DFT results

Formula; Functional; Remark; E_th (thermochemical, 0 K) [eV]
gas-phase dissociative ionization e⁻ + HfCl4(NHMe2) → HfCl4 + HNMe2⁺ + 2 e⁻; PBE0-D3(BJ)//ωB97X-D3(BJ); not checked against measurements; 9.14
gas-phase dissociative electron attachment e⁻ + SnMe2F2 → SnMe2F + F⁻; CCSD(T)//ωB97X-D3(BJ); not checked against measurements; 1.94
gas-phase dissociative ionization e⁻ + MoCl(OMe) → MoCl⁺ + OCH3 + 2 e⁻; B2GP-PLYP-D3(BJ)//ωB97X-D3(BJ); not checked against measurements; 11.70
gas-phase dissociative electron attachment e⁻ + Ge(iPr)Cl3 → GeCl3⁻ + iPr; ωB97M-V//ωB97X-D3(BJ); not checked against measurements; -0.73